First-principles data

Formula & Space group & Functional & Result \\
\hline
orthorhombic BiSn₂Te₄ & Fdd2 & r²SCAN+rVV10 & volume 34.4 Å³ per atom \\
Rb2MnSnBr6 & Fm-3m & r²SCAN+U+rVV10 & mean Bader basin volume (Rb) 32.6 Å³; mean Bader basin volume (Mn) 11.9 Å³; mean Bader basin volume (Sn) 21.5 Å³; mean Bader basin volume (Br) 40.3 Å³ \\
monoclinic CsAgScCl₆ & C2 & r²SCAN+rVV10 shifted to the HSE06 gap & refractive index at 589 nm (at 37° from a) 1.59; refractive index at 589 nm (at 41° from c) 2.01; refractive index at 589 nm (along b) 2.19 \\
Ag2SnSe2 & R-3m & r²SCAN & elastic constant (C11) 107 GPa; elastic constant (C12) 45.1 GPa; elastic constant (C13) 44.1 GPa; elastic constant (C33) 76.4 GPa; elastic constant (C44) 16.3 GPa; elastic constant (C14) -19.6 GPa \\
Nb2ZnIn & I4/mmm & r²SCAN & reflectance (450 nm) 49 %; reflectance (550 nm) 48 %; reflectance (633 nm) 50 %; reflectance (650 nm) 51 % \\
orthorhombic Y₃GaC₃ & Pmma & r²SCAN & mean Bader basin volume (Y) 15.9 Å³; mean Bader basin volume (Ga) 27.9 Å³; mean Bader basin volume (C) 16.2 Å³ \\
orthorhombic LuIrGe & Pnma & r²SCAN & plasma frequency 2.47 eV; rms Fermi velocity 3.88 ×10⁵ m/s; resistivity times mean free path 33.7 ×10⁻¹⁶ Ω m²; lowest plasma frequency 1.93 eV; highest plasma frequency 2.72 eV; resistivity times mean free path along best axis 27.3 ×10⁻¹⁶ Ω m² \\
tetragonal Ba₂AuIn & P4/mmm & r²SCAN & states at the Fermi level per eV per atom of its element (Ba 5d) 0.43; states at the Fermi level per eV per atom of its element (Au 5d) 0.048; states at the Fermi level per eV per atom of its element (In 5s) 0.045; states at the Fermi level per eV per atom of its element (In 5p) 0.85 \\
Rb2U3SnS8 & R3m & r²SCAN+rVV10 shifted to the HSE06 gap & refractive index at long wavelengths 2.33; electronic permittivity 5.45; refractive index at 589 nm 2.94; birefringence at long wavelengths 0.464; birefringence at 589 nm 1.190; onset of direct absorption at 1 per μm 2.28 eV \\
SrAg2GeSe2S2 & C2 & r²SCAN & volume 24.2 Å³ per atom \\
tetragonal NiRh₃In₄ & I4/mmm & r²SCAN & interband ε2 (0.5 eV) 47; interband ε2 (0.75 eV) 20; interband ε2 (1 eV) 15; interband ε2 (1.25 eV) 14; interband ε2 (1.5 eV) 14; interband ε2 (2 eV) 12 \\
tetragonal Ba₈Bi₄O₃ & I4/mmm & r²SCAN+rVV10 & shear modulus 15.4 GPa; Young's modulus 40.3 GPa; Poisson ratio 0.31; density 6.27 g/cm³; hydrostatic bulk modulus 33.8 GPa; universal anisotropy index 0.94 \\